Simulation summary

| formula | space group | system | theory | remark | result |
|---|---|---|---|---|---|
| MgBeHg<sub>2</sub>Te<sub>4</sub> (magnesium beryllium mercury telluride) | No. 156 | - | r2SCAN0 | - | volume per atom 31.2 Å3/atom |
| La<sub>4</sub>IrO<sub>7</sub> (lanthanum iridium oxide) | No. 12 | -4.5% uniaxial strain parallel to [010] | r²SCAN | - | cell parameter a 13.82 Å; lattice parameter b 3.770 Å; cell length c 9.670 Å; calculated density 7.785 g/cm^3; mean NN distance 2.203 Å; minimum first-shell coordination distance d<sub>min</sub> of O 1.885 Å |
| Ta-Co-Cu compound Ta<sub>2</sub>CoCu | No. 139 | - | HSE | - | K<sub>0</sub> 203 GPa |
| KTcCl<sub>6</sub> (potassium technetium chloride) | No. 166 | - | r²SCAN | - | volume per atom 26.0 Å3/atom |
| Cs3TaSe4 | I-42m | - | MN15-L | doubtful | hole eff. mass (directional harmonic avg.) 2.381 m_0 |
| SnS2 | Fd-3m | +1.2% shear strain between [001] and [110] | GGA-PBEsol | doubtful | hole eff. mass (directional harmonic avg.) 0.787 m_0 |
| Ru3Ni2 | R-3m | - | SCAN+rVV10 | - | density of electronic states g(E) within roughly 0.2 eV on either side of the Fermi level 1.080 states/eV per atom; spin polarisation near the Fermi level -26.92 %; maximum spin magnetic moment on a single atom 0.703 Bohr magnetons |
| C5H5ClIAs | P21/m | - | HLE16 | doubtful | effective mass of electrons 2.24 m_0 |
| Pt4AgPdGe2 | Cm | - | PET-OMAD-S (machine-learned potential) | - | formation enthalpy -0.29 eV atom⁻¹ |
| NiAlCl<sub>6</sub> (nickel aluminum chloride) | No. 12 | - | optPBE-vdW | - | net magnetic moment μ 0.12 μB/atom |
| C<sub>22</sub>H<sub>14</sub>N<sub>2</sub> | No. 14 | - | r2SCAN+D3(BJ) | - | minimum first-shell coordination distance d<sub>min</sub> of C 1.078 Å; first-shell C bond distance (max.) 1.446 Å |
| CdHgZn4Se6 | P3m1 | - | MACE-MPA-0+D3(BJ) (machine-learned potential) | - | lowest q = 0 optical phonon frequency ν<sub>opt</sub> (minus sign if imaginary) 17.40 1/cm |